{"formula": "WCo", "sg": "P-6m2", "case": "(11-20) surface, 6.7 Å slab", "xc": "DFT-PBEsol", "electronic density of states near the Fermi level (within about 0.2 eV) [states/eV per atom]": 1.468, "spin polarization P close to the Fermi level [%]": -18.59, "largest on-site spin moment [μB]": 0.687}
{"formula": "GeSiO4", "sg": "C2", "case": "(001) surface, 12.7 Å slab", "xc": "DFT-PBEsol", "ionization potential [eV]": 8.2}
{"formula": "TiSnS2Se2", "sg": "P3m1", "case": "neutral Cu interstitial, 24-atom cell", "xc": "DFT (LDA)", "remark": "doubtful", "total spin moment per cell [μB]": 0.335, "largest on-site spin moment [μB]": 0.081}
{"formula": "InAlPAs", "sg": "R3m", "xc": "HSE06@PBE", "calculated bandgap [eV]": 1.5}
{"formula": "perovskite RbMnF3", "sg": "Pm-3m", "observed": "bulk modulus = 67.5 GPa (single crystal, 300 K, from measured elastic constants, sound velocity)", "xc": "PET-OMat-S+D3(BJ) (machine-learned potential)", "remark": "not the ground state", "incompressibility [GPa]": 61}
{"formula": "MgSn3O4", "sg": "Amm2", "xc": "MACE-MPA-0+D3(BJ) (machine-learned potential)", "incompressibility [GPa]": 43}
{"formula": "VWSi4", "sg": "Cmmm", "case": "(010) surface, 11.7 Å slab", "xc": "DFT-r2SCAN", "electronic density of states near the Fermi level (within about 0.2 eV) [states/eV per atom]": 0.536}
{"formula": "ScInAlN3", "sg": "P3m1", "case": "(11-20) surface, 9.4 Å film", "xc": "PW91", "remark": "doubtful: it includes the strain energy of another functional's geometry", "specific surface energy [J/m^2]": 2.0}